DFT results

## FeP4, (110) film, about 9 Å thick, with Sb for the outermost P
DFT (PBEsol) results
ionization potential: 4.51 eV

## β-selenium dioxide in Pmc2₁, orthorhombic, Cu incorporated on the Se sublattice (site 1 of 2), 1 out of 16
HSE06+D3(BJ) results
remark: doubtful: it includes the strain energy of another functional's geometry
substitutional energy: 3.65 eV

## Ba2ScSbO6 in Fm-3m, S substituting for O, 1 in 24
HSE06 hybrid DFT results
remark: doubtful: it includes the strain energy of another functional's geometry
substitutional energy: 4.09 eV

## CuFeSe2 in P-42m
vdW-DF-cx results
calculated E_gap (HOMO-LUMO): 0.000 eV

## Pd₆SnSb₂ in P6̄2m, hexagonal
WC results
remark: doubtful: it includes the strain energy of another functional's geometry
formation energy from the elements: -0.42 eV per atom

## palladium(II) selenide in P4₂/m, tetragonal, Be incorporated on the Pd sublattice (site 1 of 3), 1 out of 16
GAM results
substitutional energy: 0.96 eV

## Ir₆Al₂B(111) surface in Fm3̄m, cubic, 4.5 Å slab
r²SCAN+rVV10 results
WF: 5.53 eV

## Li₄IrO₄(110) surface in I4/m, tetragonal, 10.1 Å slab
r²SCAN+D3(BJ)-ATM results
remark: not the ground state
E_surf: 0.82 J m⁻²

## P8Se11S in P1
r²SCAN+D3(BJ) results
P₂S₃–P₂Se₃ mixing energy (P21/c endmembers as reference): -2.177 meV/atom

## SmTiGe in I4/mmm, tetragonal
PBEsol+DMFT results
largest long-lived d-shell local moment in the paramagnetic state: 0.471 Bohr magnetons
maximum instantaneous local moment of a d shell: 1.680 Bohr magnetons
quasiparticle mass renormalization: 1.255

## Hf₂V₃Co in R3̄m, rhombohedral, neutral Hf vacancy, 24-atom supercell, referenced to the pure elements
HSE06 hybrid DFT results
remark: doubtful: it includes the strain energy of another functional's geometry
formation energy E_f: 5.35 eV

## Zr₃N₂S in P6₃/mmc, hexagonal
HSE06 hybrid DFT results
electronic DOS in a window of about ±0.4 eV centered on the Fermi energy: 0.217 states/eV per atom